DFT results

* RbKZrCl3F3 in P-3: r2SCAN volumetric mass density 2.67 g cm⁻³, signed distance to the hull of all other phases (positive above) 38 meV atom⁻¹, crystal binding energy relative to isolated atoms 4.50 eV atom⁻¹
* Zn2In2Se5 in No. 6: r²SCAN+rVV10 V/N 25 Å³ per atom
* Nb3As in No. 86: r2SCAN bulk modulus K 192 GPa
* NbNiAs2 in Pnma, no spin: r²SCAN+rVV10 E_form -0.4 eV atom⁻¹
* Mn2GaAl in No. 123: r2SCAN largest site-resolved magnetic moment 3.30 Bohr magnetons, magnetization 0.00 T, spin polarization ratio at the Fermi energy (absolute value) 0.00 %, ferromagnetic stabilization energy relative to the lowest competing magnetic order -51 meV per magnetic atom
* Mn2Co4AlSi in No. 166: r2SCAN shear modulus μ 128 GPa, modulus of elasticity in tension 321 GPa
* Pd6Tl2H in No. 123: r2SCAN E_form -0.3 eV atom⁻¹
* Y2PtP2S in P4/nmm: r²SCAN+rVV10 E_form -1.5 eV atom⁻¹